{"compound": "Ta4Re2MoIr", "space_group": "Pmmm", "method": "GGA-PBEsol", "electronic density of states near the Fermi level (within about 0.4 eV) [states/eV per atom]": 0.500, "polycrystalline shear modulus in the Voigt-Reuss-Hill approximation [GPa]": 131.2, "Hill-averaged Young's modulus [GPa]": 341.2, "max. Γ phonon freq. (computed cell) [cm-1]": 251.7, "ν (Hill average)": 0.301, "polycrystalline longitudinal sound velocity [km/s]": 5.065}
{"compound": "tetragonal Pt3Al", "space_group": "P4/mbm", "method": "r²SCAN", "R at 589 nm [%]": 58.88, "refractive index at 589 nm": 4.259, "k (589 nm)": 3.711, "refractive index at 193 nm": 1.802, "k (193 nm)": 1.651}
{"compound": "cotunnite-type manganese(II) fluoride(001) surface", "system": "t_film = 10.3 Å", "method": "DFT-LDA", "remark": "not the ground state", "magnetic moment per atom [μ_B/atom]": 1.67}
{"compound": "Mg2Pd3Zn(101) surface", "space_group": "P4/mmm", "system": "t_film = 11.4 Å", "method": "PET-OMat-S (machine-learned potential)", "surface energy [J/m²]": 1.32}
{"compound": "WMoS3Se", "space_group": "Imm2", "system": "Bi_Mo (site 1 of 2), 1 of 4 replaced", "method": "PBE0", "remark": "doubtful", "total magnetic moment per cell [Bohr magnetons]": 0.500, "max. atomic spin moment m_s [Bohr magnetons]": 0.360}
{"compound": "Sc3Ni4Ge4", "space_group": "Immm", "method": "r²SCAN", "electronic density of states near the Fermi level (within about 0.4 eV) [states/eV per atom]": 0.509}
{"compound": "ScVF6", "space_group": "Fm-3m", "method": "TM", "spin polarization near E_F [%]": 100, "max. atomic spin moment m_s [Bohr magnetons]": 1.834}
{"compound": "CaAu2Ge2", "space_group": "I4/mmm", "system": "Sb_Ge, 1 of 10 replaced", "method": "AM05", "electronic density of states near the Fermi level (within about 0.4 eV) [states/eV per atom]": 0.302}
{"compound": "Zr4PtGa", "space_group": "I422", "method": "GGA-PBEsol", "B_0 [GPa]": 133}
{"compound": "YAsO", "space_group": "Imm2", "method": "SevenNet-l3i5 (machine-learned potential)", "average volume per atom [A^3/atom]": 18.8}
{"compound": "TaMoS2Te2", "space_group": "Pm", "system": "sheet, 3 layers", "method": "HSE", "calculated band gap [eV]": 0.00}
{"compound": "InGa2Al2N5", "space_group": "Imm2", "system": "neutral V_Ga, 30-atom simulation cell", "method": "HSE", "calculated largest energy gap near the Fermi level [eV]": 0.959, "calculated HOMO-LUMO energy gap ΔE_HL [eV]": 0.959, "total magnetic moment per cell [Bohr magnetons]": 3, "max. atomic spin moment m_s [Bohr magnetons]": 0.614}
{"compound": "PtPb3Bi", "space_group": "P4_2/mnm", "method": "r²SCAN", "a-axis lattice constant [Å]": 11.56, "lattice parameter c [Å]": 4.153}
{"compound": "B4TeSe3S4", "space_group": "P1", "method": "r2SCAN+D3(BJ)", "conduction-band effective mass [m_0]": 1.72}
{"compound": "NpCu2Ge2(100) surface", "space_group": "I4/mmm", "system": "t_film = 4.0 Å", "method": "GGA-PBEsol", "magnetic moment per atom [μ_B/atom]": 0.80}
{"compound": "Au13Ag3", "space_group": "Amm2", "system": "neutral V_Au (site 1 of 7), gold-rich, 32 atoms/cell", "method": "r²SCAN", "energy of formation [eV]": 0.62}